Computed values

fcc Cu(111)/Cu(111) interface with 7.5 × 10¹⁴ Si atoms/cm² between the two sides, order bottom → top, close-packed rows parallel, leads in twin relation
functional: DFT (r2SCAN)
remark: an idealized interface; a lower structure may exist
mean Bader charge of the interlayer's Si atoms: 0.08 e
shortest Si-Cu distance: 2.47 Å